DFT results

binary-encounter-Bethe (BEB) theory on Hartree-Fock orbitals with an ωB97M-V threshold predicts that gaseous WO(OMe) (name: methoxooxotungsten) (remark: not checked against measurements; Hartree-Fock's electronic state may differ from DFT's) has a peak total electron-impact ionisation cross-section of 10.1 Å² and a peak position of the electron-impact ionization cross section of 83 eV. HSE06 on r2SCAN+rVV10 geometries gives Ca-doped tetragonal (P42/nmc) ZrO2 with Ca on 3.12% of cation sites and compensating vacancies on 1.56% of O sites (film constrained in plane to the (111) net of the polar phase, biaxially strained by -1%, own lowest-energy orientation, alloy modeled by one Zr31CaO63 SQS) (remark: not checked against measurements) a computed energy gap (counting any defect levels) of 5.57 eV. RPBE-D3//r2SCAN+rVV10 gives AlCl3-adsorbed hydroxylated m-ZrO2 (001) surface, 7.5 bridging OH groups/nm² (molecular adsorption, coverage 0.93 nm⁻²) (remark: not checked against measurements) an E(adsorbate/surface) − E(surface) − ½E(Al2Cl6) of -1.53 eV. r²SCAN gives an O atom (bonded to 3 Ga; 2.32 Å from the defect) at an O vacancy holding one H (charge +1; as H on metal; the missing O was bonded to 3 Ga; nearest metals Ga at 1.7 Å, Ga at 1.8 Å, Ga at 2.4 Å, Ga at 3.0 Å and Ga at 3.1 Å) in amorphous-phase Ga2O3 (remark: such values missed their lab check; a learned potential made the glass; includes a lasting rearrangement of the glass) a ¹⁷O C_Q of 4.33 MHz and a η (EFG) of 0.34.